r2SCAN run on La3Y5S8 (R-3m), neutral Y vacancy (VY) (site 2 of 3), 32-atom supercell, referenced to the pure elements finished: defect formation energy = 1.2 eV
r2SCAN+SOC run on Ba2CaPt7B2 (C2/m), neutral Pt vacancy (12-fold site), 36-atom cell, from the pure elements (remark: doubtful: it includes the strain energy of another functional's geometry) finished: defect formation energy = 1.6 eV
r2SCAN+SOC run on Rh2Zn4GeSi (P-6m2), neutral Ge interstitial, 32-atom cell, from the pure elements finished: defect formation energy = 2.2 eV
r2SCAN run on HfTi3Mo4C8 (P2/m), neutral Hf-on-Ti antisite (site 2 of 2), 32-atom cell, from the pure elements finished: defect formation energy = 0.2 eV